First-principles data

ωB97M-V/C-PCM//B3LYP-D4 gives hydrolytic cleavage of the germanium–oxygen bond of the GeO$_{2}$ model compound Ge(OH)F$_{2}$-OGe(OH)$_{3}$ by H2O in an aqueous medium (associative route in pure H₂O, 3 explicit waters in addition to the reactants) (remark: this method missed its lab check; the change with temperature is unreliable) a log10(k$_{Eyring}$/s⁻¹) per bond at 80 °C in pure water of 9.2 and a log10(k$_{Eyring}$/s⁻¹) per bond at 160 °C in pure water of 8.3.

PBE0-D3(BJ)/SMD//B3LYP-D4 predicts that the aqueous cleavage of the Zn-O bond of Zn(OH)(H2O)2-OSn(OH)3 (a cluster model of an oxide of In, Ga, Zn or Sn, such as IGZO or ITO) by HF2⁻ (3 further explicit waters, etchant at 1 mol/L, a path on which the metal first binds the new group) (remark: this method missed its lab check; the change with temperature is unreliable; the metal has fewer neighbors than in many solids, so may react far more easily than its film; the metal may hold too few waters; ωB97M-V's barriers on metals are below measured ones; forms with a further bridge, which can be much lower, were left out) has a log10 of the pseudo-first-order Eyring rate constant per bond in s⁻¹ at 80 °C and 1 mol/L etchant of 6.9.

PBE0-D3(BJ)/SMD//B3LYP-D4 gives Si–H bond scission by OH⁻(aq) in the Si(OSiH$_{3}$)$_{3}$–H cluster representing the native oxide of Si (3 extra explicit H2O, [etchant] = 1 M, associative pathway) (remark: this method missed its lab check; the change with temperature is unreliable) a log10 of the pseudo-first-order Eyring rate constant per bond in s⁻¹ at 80 °C and 1 mol/L etchant of 4.0.

DLPNO-CCSD(T)/CBS//B3LYP-D4 plus ωB97M-V/SMD solvation predicts that the aqueous reaction Si(OH)$_{2}$F-OH + HF$_{2}$⁻ (Si–O bond scission) (3 extra explicit H2O, [etchant] = 1 M, associative pathway) (remark: this method missed its lab check; the change with temperature is unreliable) has a log10 of the pseudo-first-order Eyring rate constant per bond in s⁻¹ at 80 °C and 1 mol/L etchant of 6.0.

LC-ωPBE-D3(BJ)/SMD//B3LYP-D4 gives the reaction Si(OH)$_{3}$-SiH$_{3}$ + HF$_{2}$⁻ (Si-Si cleavage, aqueous, Si cluster model) (1 further explicit water, etchant at 1 mol/L, associative path) (remark: this method missed its lab check; the change with temperature is unreliable; with so few waters the separated reactants lie too high, so the etchant seems too reactive) a log10 of the pseudo-first-order Eyring rate constant per bond in s⁻¹ at 80 °C and 1 mol/L etchant of 0.6.

PBE0-D3(BJ)/SMD//B3LYP-D4 predicts that the aqueous Ga(OH)$_{2}$(H$_{2}$O)-NHGa(OH)$_{2}$(H$_{2}$O) + H$_{2}$SO$_{4}$ reaction (Ga–N cleavage, GaN cluster model) (route starting with metal binding of the new group, in 1 M pre-associated etchant with 3 extra explicit solvent waters) (remark: this method missed its lab check; the change with temperature is unreliable; the metal has fewer neighbors than in many solids, so may react far more easily than its film; the metal may hold too few waters; ωB97M-V's barriers on metals are below measured ones; forms with a further bridge, which can be much lower, were left out) has a base-10 logarithm of the per-bond Eyring rate in s⁻¹ at 80 °C and a pre-associated etchant concentration of 1 mol L⁻¹ of 3.0 and a base-10 logarithm of the per-bond Eyring rate in s⁻¹ at 160 °C and a pre-associated etchant concentration of 1 mol L⁻¹ of 5.0.

PBE0-D3(BJ)/SMD//B3LYP-D4 gives the aqueous cleavage of the Si-O bond of Si(CH3)(OH)2-OSiH3 (a cluster model of a low-k organosilicate) by two HF (3 further explicit waters, etchant at 1 mol/L, its parts already together, associative path) (remark: this method missed its lab check; the change with temperature is unreliable) a base-10 logarithm of the per-bond Eyring rate in s⁻¹ at 80 °C and a pre-associated etchant concentration of 1 mol L⁻¹ of 0.7.

r2SCAN-D4/SMD//B3LYP-D4 gives the aqueous cleavage of the Sn-O bond of Sn(OH)3-OGa(OH)2(H2O) (a cluster model of an oxide of In, Ga, Zn or Sn, such as IGZO or ITO) by H2O2 (keeping its O-O bond) (extra explicit waters: 3, etchant: 1 M, path: new group binds to the metal first) (remark: this method missed its lab check; the change with temperature is unreliable; the metal has fewer neighbors than in many solids, so may react far more easily than its film; the metal may hold too few waters; ωB97M-V's barriers on metals are below measured ones; forms with a further bridge, which can be much lower, were left out) a log10 of the pseudo-first-order Eyring rate constant per bond in s⁻¹ at 80 °C and 1 mol/L etchant of 5.6.